First-principles data

diffusion of the Co vacancy along the Σ5 (310)[001] symmetric tilt grain boundary in fluorite CoSi2
functional: RPBE
remark: not checked against measurements
point-defect segregation energy from bulk CoSi₂ (negative if exothermic): -1.07 eV